{"compound": "C dangling bond (backed by three C, a C on a Si site of the top layer) with added F near the interface of SiO2 on the polar faces of 4H-SiC (model 4)", "system": "1.1 Å inside 4H-SiC from interface 1, SiO2/4H-SiC on the (0001) Si face", "method": "DFT-r2SCAN", "remark": "one site in one model; shallow levels aren't counted; a lower structure may be missing", "energetically favored charge state across the whole 4H-SiC bandgap [e]": 0.00}